DFT results

Task: estimate the r2SCAN result for an O atom (bonded to 1 In and 2 Zn; 3.69 Å from the defect) at an O vacancy (charge +2; the missing O was bonded to 4 Zn; nearest metals Zn at 2.4 Å, Zn at 2.8 Å, Zn at 3.0 Å, Zn at 3.1 Å and Ga at 3.6 Å) in amorphous multicomponent oxide with In, Ga and Zn cations in a mole ratio of 1:3:6 (remark: not checked against measurements; a learned potential made the glass; includes a lasting rearrangement of the glass; without the cell's charged background, about 0.2 eV higher per unit of positive charge; with the core hole its sign may differ).
Answer: initial-state O 1s core-level shift (CLS) from the mean O binding energy in the defect-free film -0.14 eV and change in the atom's initial-state O 1s binding energy on introducing the defect 0.23 eV

Q: What does ωB97X-D3(BJ) give for the insertion channel of the gas-phase GeH₂ + SiHCl₃ reaction leading to GeH₂ClSiHCl₂?
A: The entropy of activation at 298 K and 1 bar (singlet pathway, from separated reactants) is -154.0 J/(mol K) and the zero-point energy of the singlet transition state relative to the separated reactants is 8.6 kJ mol⁻¹.

Q: What does r²SCAN with semicore states give for the 96 O atoms in amorphous multicomponent oxide with In, Ga and Zn cations in a mole ratio of 1:3:2 (melt-quench model no. 6, without defects) (remark: such values missed their lab check; a learned potential made the glass)?
A: The mean absolute ¹⁷O NQCC (C_Q) over all O nuclei is 4.15 MHz, the site-averaged magnitude of the ¹⁷O NMR quadrupolar coupling C_Q (59 sites with 3 metal atoms in the first coordination shell) is 4.92 MHz and the site-averaged magnitude of the ¹⁷O NMR quadrupolar coupling C_Q (37 sites with 4 metal atoms in the first coordination shell) is 2.91 MHz.

Task: estimate the PBEsol result for Zr adatom at a close-packed Rh(100) step.
Answer: first-neighbour Rh distance at the step foot 2.54 Å, Bader net atomic charge at the bottom of the step 1.40 e and absolute value of the Hirshfeld magnetic moment at the step's foot 0.00 μB

Q: What does RPBE give for P at the Σ13 (431)[-111] symmetric tilt grain boundary in fcc Cu (one solute atom per 0.98 nm²) (remark: the same calculation in r2SCAN missed its lab check)?
A: The energy change on moving the solute from a substitutional site in bulk Cu to the most stable segregation site is -0.77 eV.

Task: estimate the r²SCAN on r²SCAN+rVV10 geometries result for a surface Mo atom (bonded to H and 10 Mo; level with the adsorbate-free surface's top heavy atom; one of 2 alike) beside reacted SiH2(NHtBu)2 (split into C8H21N2Si (on Mo) and H (on Mo)) on clean Mo(110) (adsorbate coverage of 0.65 per nm²) (remark: other products may be lower).
Answer: ground-state Bader charge of Mo 0.09 e and Bader charge of Mo with the core hole (hole charge included) -0.35 e

Task: estimate the PBEsol result for AlN with dual cation substitution by Ca (16.7%) and Hf (16.7%) in the layered-hexagonal (h-BN-type) phase, layers held planar (wz (0001) in-plane lattice, ε_∥ = +1%, 1 SQS, Al₃₂Ca₈Hf₈N₄₈) (remark: not checked against measurements).
Answer: energy relative to the wurtzite film 214.3 meV per formula unit

Task: estimate the rev-vdW-DF2//r²SCAN+rVV10 result for the reaction GaCl(g) + NH2* → NH(GaHCl)* (insertion in a surface bond) at a surface In atom on otherwise H-covered InN(0001) (H on three top atoms in four, a neighbouring In bears H, 1.30 nm² cell) (remark: not checked against measurements; other bonds change too; the surface rearranged as it relaxed).
Answer: activation barrier from the start of the path 2.78 eV, transition-state energy relative to the separated reactants 1.19 eV and reverse barrier 1.89 eV

Task: estimate the r²SCAN+rVV10 result for the etch step *In + *OH + HF(g) + H2O(g) → *In-F + H2O(g) + H2O(g) (HF turning OH into H2O, with H2O as the proton's relay) on bixbyite In₂O₃(111) hydroxylated with 3.4 bridging OH nm⁻² (1.78 nm² slab model).
Answer: E_coads(with ZPE) − E_coads(without ZPE) for both molecules before reaction 0.20 eV and zero-point vibrational energy (ZPVE) correction to the reaction energy, with reactants and products at infinite separation 0.02 eV

Task: estimate the rev-vdW-DF2 result for CH3OH adsorbed on Ir(211) precovered with 1.6 (EtCp) per nm² (1.82 nm² cell) (remark: this method missed its lab check on clean surfaces).
Answer: E_ad (negative = bound) -0.77 eV

Q: What does r2SCAN give for an O atom (bonded to 2 In and 1 Ga; 3.70 Å from the defect) at interstitial H (charge -1; as H on metal; nearest metals In at 1.8 Å, Zn at 2.4 Å, Zn at 2.5 Å, In at 2.8 Å and Zn at 3.0 Å) in amorphous multicomponent oxide with In, Ga and Zn cations in a mole ratio of 2:1:3 (remark: such values missed their lab check; a learned potential made the glass; usually not the lowest form at this charge; the sign means little, as η is near 1)?
A: The ¹⁷O C_Q is 5.16 MHz and the quadrupolar asymmetry parameter η_Q is 0.96.

Task: estimate the HISS result for Cl on O's site in amorphous In-Ga oxide (In:Ga = 2:1) (remark: a learned potential made the glass; not checked against measurements; only 4 of 8 sites gave a value; the sites that gave a value needn't be typical).
Answer: site-to-site standard deviation of the oxygen vacancy filling energy (from ½Cl₂, charge +2 → +1, E_F at the conduction band minimum) 0.63 eV